DFT results

Task: estimate the PBEsol on HSE06 geometries result for a substitutional Mn impurity at the Ga site in wurtzite gallium nitride in P63mc, no. 186 (charge 0, spin 2, about C3v symmetry, nucleus: Ga with 4 N at 1.94 to 1.97 Å, 3.17 Å from the atom with the most spin, mean of 3 alike) (remark: the isotropic part lacks core polarization).
Answer: isotropic ⁶⁹Ga hyperfine coupling a 22.3 MHz and axial ⁶⁹Ga hyperfine coupling b (A∥ = a + 2b) 1.40 MHz

Q: What does DD-PBE0 on HSE06 geometries give for the N–N complex (N_O–N_O) in β-gallium(III) oxide (charge +1, spin 1/2, on the O site with 3 Ga at a mean 1.87 Å and the O site with 3 Ga at a mean 1.87 Å, about C2h symmetry, nucleus: Ga with 6 O at 1.93 to 2.08 Å, 3.74 Å from the atom with the most spin, mean of 4 alike) (remark: this charge is never the stable one; the isotropic part lacks core polarization)?
A: The isotropic ⁶⁹Ga hyperfine coupling a is -4.27 MHz and the axial ⁶⁹Ga hyperfine coupling b (A∥ = a + 2b) is 0.38 MHz.

Q: What does r2SCAN on HSE06 geometries give for a Zn-on-Ga antisite in IGZO (InGaZnO4) in P2/m, no. 10 (Ga and Zn ordered in rows, charge +1, spin 1, about Cs symmetry, nucleus: Ga with 5 O at 1.85 to 2.15 Å, 1.93 Å from the atom with the most spin, mean of 2 alike) (remark: a mean over unlike nuclei or directions; the isotropic part lacks core polarization; in a test radical the isotropic part was over 25% off the all-electron value)?
A: The isotropic ⁶⁹Ga hyperfine coupling a is -16.8 MHz and the axial ⁶⁹Ga hyperfine coupling b (A∥ = a + 2b) is -0.29 MHz.